formula, case, theory, remark, result
amorphous InGaZnO4, "reaction In-O + H2O → In-OH + H-O of one molecule with one In-O bond, at one 2.12 Å bond picked for a low transition state, with the attacked In bonded to 6 O, and the leaving O to 1 Zn and 2 In at angles of 116° and 138° to the bond", r2SCAN on r2SCAN+rVV10 geometries, "barely checked against measurements; a learned potential made the glass; other bonds change too; probably about 0.2 eV too low, to judge by coupled cluster on molecules; the search is unsure in glasses with a metal; the attacked bond doesn't fully break", saddle-point energy (isolated molecule + pristine glass taken as zero) 0.08 eV
gas-phase dissociative ionization e⁻ + GeCl3(OSiMe3) → GeCl2(OSiMe3)⁺ + Cl + 2 e⁻, -, ωB97M-V//ωB97X-D3(BJ), not checked against measurements, 0 K thermochemical limit for the reaction 11.65 eV
"BCl3 on a Si(100)-(2×1) slab whose dimers each hold one OH and one H, with all OH on the same side of the row", associative (non-dissociative) adsorption at 0.85 nm⁻², r2SCAN+rVV10, "at best metastable, as a reacted form is lower in r2SCAN+rVV10", adsorption-induced vacuum level shift 0.85 eV
bare monoclinic HfO2(001) substrate, "ordered monolayer of the thiol C4H10S (R-SH → RS* + H*, R = butyl, H* on a surface anion), 2.53 × 10¹⁴ molecules/cm², 2 per cell", optB88-vdW on rev-vdW-DF2 geometries, not checked against measurements, energy change per molecule on reaction of the gas with the uncoated surface (negative if energy is released) -1.95 eV
bare Ru(0001) surface, "band of the antisymmetric deformation of CH3 bonded to N (mixed with the umbrella of CH3 bonded to N; the higher in wavenumber of 2 such; 2 modes per cell) at the reacting site before the step NMe2* + H* → HNMe2 (earlier: HNMe2 dissociates at a bond to H), cell area 1.0 nm²", r2SCAN+rVV10, -, relative weight of the specified vibration in the band 68 %
V(NEtMe)4 adsorbed on α-cristobalite SiO2(101) with 4.9 single silanols per nm², associative (non-dissociative) adsorption at 0.61 nm⁻², r2SCAN+rVV10, -, "Q_Bader(adsorbate), net 0.11 e; adsorption-induced vacuum level shift -0.59 eV; magnitude of the net Hirshfeld spin moment on the adsorbate 1.03 Bohr magnetons"
HCl adsorbed on Cl-precovered Mo(321) with 9.0 Cl atoms per nm², surface cell area 1.11 nm², rev-vdW-DF2, this method missed its lab check on clean surfaces; an adsorbed state may be short-lived; it binds differently on the clean surface, "change in adsorbate binding energy from the clean surface (positive = weakened, negative = strengthened) 0.20 eV"
a-In–Ga–Zn–O with cation ratio In:Ga:Zn = 2:2:1, "O atom (bonded to 2 In and 1 Zn; 3.74 Å from the defect) at interstitial H (charge +1; as a hydroxyl; nearest metals Ga at 2.5 Å, Zn at 2.6 Å, In at 2.8 Å, In at 2.8 Å and In at 3.0 Å)", DFT (r2SCAN), "not checked against measurements; a learned potential made the glass; without the cell's charged background, about 0.2 eV higher per unit of positive charge; with the core hole its sign may differ", initial-state O 1s binding energy relative to the average for oxygen in the defect-free film -0.36 eV; change in the atom's initial-state O 1s binding energy on introducing the defect 0.08 eV